DFT results

[r²SCAN] heavily doped GaSb (F-43m) with 1.56% substitution of Ga by Mg ([Mg] = 2.7×10²⁰ cm⁻³), periodically repeated neutral impurities, r2SCAN+rVV10 lattice of the pure host (remark: the same calculation in HSE06 missed its lab check): change from spin-orbit coupling in the optical effective mass (undoped host with as many holes in rigid bands) = 24 %
[r²SCAN on r²SCAN+rVV10 geometries] 2H-MoS2 (P63/mmc) doped on the Mo site to Zr/(Zr + Mo) = 12.5% (2.3×10²¹ cm⁻³), charge-neutral periodic doped supercell of the layered bulk, at the pristine r2SCAN+rVV10 lattice parameters (remark: the same calculation in HSE06 missed its lab check): change from spin-orbit coupling in the optical effective mass (undoped host with as many holes in rigid bands) = 3 %